DFT results

Compound  Space group  System  Theory  Remark  Result
L12-ordered Cu3Ag  -  -  BLYP  -  density of states within about 0.2 eV of the Fermi level 0.350 states/eV per atom; mean Fermi velocity 9.133 10⁵ m/s
ZrNi2Si2  I4/mmm  +6.75% shear strain between [100] and [001]  HSE06  -  density of states within about 0.2 eV of the Fermi level 0.377 states/eV per atom
Hf4ZrN4  I4/m  -1.5% biaxial strain in the (001) plane  r2SCAN+SOC  doubtful: the average over energy may be far from the value at the Fermi level itself, and can even change the other way  density of states within about 0.2 eV of the Fermi level 0.421 states/eV per atom
Ba2RuCoO6  Fm-3m  -  PBEsol  -  density of states within about 0.2 eV of the Fermi level 0.870 states/eV per atom; spin polarisation near the Fermi level 18.19 %; largest spin moment on one atom 2.708 μB
TiTeSe2  Pm  -  rev-vdW-DF2  doubtful: the average over energy may be far from the value at the Fermi level itself, and can even change the other way  density of states within about 0.2 eV of the Fermi level 0.240 states/eV per atom
Pd2CuSn4  R-3m  +1% biaxial strain in the (11-20) plane  optB88-vdW  -  density of states within about 0.2 eV of the Fermi level 0.384 states/eV per atom
CdBi2O6  C2/m  -  LDA  doubtful: the average over energy may be far from the value at the Fermi level itself, and can even change the other way  density of states within about 0.2 eV of the Fermi level 0.413 states/eV per atom
CoNi5Al  I4mm  -  PBEsol  -  density of states within about 0.2 eV of the Fermi level 1.248 states/eV per atom; spin polarisation near the Fermi level -66.30 %; largest spin moment on one atom 1.683 μB
TiMo3  Fm-3m  +3% biaxial strain in the (111) plane, other dimensions held  BEEF-vdW  -  density of states within about 0.2 eV of the Fermi level 0.899 states/eV per atom; mean Fermi velocity 5.076 10⁵ m/s; energy relative to the unstrained cell 36.89 meV/atom; mean in-plane stress, positive in tension 12.18 GPa
RuRhCo4  C2/m  -  PBEsol  -  density of states within about 0.2 eV of the Fermi level 1.480 states/eV per atom; spin polarisation near the Fermi level -42.31 %; largest spin moment on one atom 1.909 μB
Mg2CdY3Cu3  Amm2  -1.5% biaxial strain in the (001) plane  HSE06  -  density of states within about 0.2 eV of the Fermi level 0.632 states/eV per atom; energy relative to the unstrained cell 3.208 meV/atom; mean in-plane stress, positive in tension -1.537 GPa
LuFeNS  P4/mmm  -  r²SCAN  not the ground state; doubtful: the run may have ended in a false, metastable or unconverged electronic or spin state  density of states within about 0.2 eV of the Fermi level 0.668 states/eV per atom; mean Fermi velocity 2.445 10⁵ m/s; spin polarisation near the Fermi level -86.05 %
V2CrP6  P6/mmm  -  PBEsol  -  density of states within about 0.2 eV of the Fermi level 0.996 states/eV per atom
RhGe  P63mc  -  r²SCAN  -  density of states within about 0.2 eV of the Fermi level 0.469 states/eV per atom; mean Fermi velocity 6.810 10⁵ m/s; energy relative to the Pnma structure 569.8 meV/atom
Ru8Si  I4/mmm  -  LDA  -  density of states within about 0.2 eV of the Fermi level 0.933 states/eV per atom
SrCa3Cu4  P3m1  -2% uniaxial strain along [1-100]  HSE06  -  density of states within about 0.2 eV of the Fermi level 0.448 states/eV per atom
PtPd4Zn5  P4/mmm  -  PBEsol  -  density of states within about 0.2 eV of the Fermi level 0.322 states/eV per atom
Sc3Ni  Cmcm  -  BLYP  -  density of states within about 0.2 eV of the Fermi level 1.490 states/eV per atom
GeSbTe3  P21/m  +1.5% shear strain between [010] and [100]  r2SCAN+rVV10  doubtful  density of states within about 0.2 eV of the Fermi level 0.529 states/eV per atom
NbV2CrN4  Cmmm  -  LDA  -  density of states within about 0.2 eV of the Fermi level 0.929 states/eV per atom; spin polarisation near the Fermi level 14.20 %; largest spin moment on one atom 1.932 μB
La2Cu2PbSn  P-6m2  +0.8% biaxial strain in the (0001) plane  PBEsol  -  density of states within about 0.2 eV of the Fermi level 0.298 states/eV per atom; energy relative to the unstrained cell 1.400 meV/atom; mean in-plane stress, positive in tension 1.105 GPa
Ag5Cu  P4/mmm  -  PBEsol  -  density of states within about 0.2 eV of the Fermi level 0.270 states/eV per atom; shear modulus (Hill average) 29.74 GPa; Young's modulus (Hill average) 82.60 GPa; elastic constant C11 168.3 GPa; elastic constant C12 85.86 GPa; elastic constant C13 117.0 GPa
TiNiSi4  F222  -  HSEsol+SOC  -  density of states within about 0.2 eV of the Fermi level 0.370 states/eV per atom
Mo3Ru2Ni  P-6m2  -  HSE06  -  density of states within about 0.2 eV of the Fermi level 0.594 states/eV per atom; shear modulus (Hill average) 111.5 GPa; Young's modulus (Hill average) 296.4 GPa; elastic constant C11 443.1 GPa; elastic constant C12 262.9 GPa; elastic constant C13 168.4 GPa